First-principles data

Formula, Space group, Case, Theory, Result
orthorhombic BaMgO6Te2, "Pnma, no. 62", temperature: 300, "Boltzmann equation in PET-MAD, on a structure that the potential relaxed and DFT didn't", "direction-averaged lattice thermal conductivity at room temperature from the phonon BTE with a machine-learning interatomic potential 1.75 W/mK; κ_L along the highest-κ_L direction (BTE, MLIP, 300 K) 2.36 W/mK; lowest directional lattice thermal conductivity at room temperature from the Boltzmann transport equation with a machine-learning interatomic potential 1.38 W/mK; ratio of κ_L along the most conductive direction to that along the least conductive at room temperature (Boltzmann transport, ML interatomic potential) 1.71; mean lattice contribution to the thermal conductivity at room temperature with all elements monoisotopic (Boltzmann equation, machine-learnt potential) 1.75 W/mK; average phonon linewidth as a percentage of frequency at room temperature from a BTE calculation with a machine learning potential (MLP) 3.40 %"
tetragonal Ga4GeSb2Se, "I-42m, no. 121", -, r²SCAN+rVV10, heat of formation -0.24 eV atom⁻¹